Computed values

Compound & Space group & System & Functional & Result \\
\hline
BiO$_{6}$Sc$_{3}$ & Ia$\bar{3}$, cubic & - & HSE & computed band gap 3.09 eV \\
Sr3Y8CrF32 & Cm & - & r2SCAN0 & formation energy -4.40 eV per atom \\
Mo$_{2}$NiO$_{7}$ & P2/c, monoclinic & - & r2SCAN+U+rVV10 & density 5.41 g/cm³; formation energy with respect to competing phases 41 meV atom⁻¹ \\
C14 Os$_{2}$Pr & - & - & r2SCAN+rVV10 & formation energy -0.06 eV per atom \\
Mo$_{2}$O$_{11}$V$_{2}$ & P2$_{1}$/m, monoclinic & - & r²SCAN & mean atomic volume 12.6 Å3/atom \\
AuO2 & P42/mnm & - & r2SCAN+rVV10 & formation energy 0.06 eV per atom \\
half-Heusler GePtTi & - & H in an interstitial position (H$_\text{i}$) & r²SCAN & H-induced change in net cell magnetic moment (one atom added) 0.00 μB \\
As$_{4}$Mg$_{9}$Te$_{5}$Zn$_{2}$ & I$\bar{4}$m2, tetragonal & - & r2SCAN+rVV10 & net magnetic moment μ 0.00 Bohr magnetons per atom \\
C$_{8}$Zr$_{11}$ & C2/m, monoclinic & - & r²SCAN & mean atomic volume 16.4 Å3/atom \\
GdHg$_{30}$LiS$_{24}$Se$_{8}$ & Cm, monoclinic & - & HSE & computed band gap 0.60 eV \\
Hf2Si2Te3S4 & P-1 & - & r2SCAN+rVV10 & density 4.97 g/cm³; formation energy with respect to competing phases 40 meV atom⁻¹; cohesive energy E$_{c}$ 4.88 eV per atom \\
CGaGeTi$_{2}$ & Pnma, orthorhombic & (011) surface plane & r²SCAN & surface energy σ 1.54 J m⁻² \\
BIrMn & Cmcm, orthorhombic & - & r²SCAN & mean atomic volume 10.8 Å3/atom \\
Be$_{2}$MgTe$_{3}$ & Cc, monoclinic & - & r2SCAN+rVV10 & formation energy -0.60 eV per atom \\
La2Hf3Te2 & I4/mmm & - & r²SCAN & surface energy of the most stable facet and termination 0.30 J m⁻²; work function Φ for the most stable facet and termination 3.54 eV \\
Cu4Mg7PtAl4Se16 & P-4 & - & r²SCAN & density 4.36 g/cm³; formation energy with respect to competing phases 81 meV atom⁻¹; cohesive energy E$_{c}$ 3.72 eV per atom \\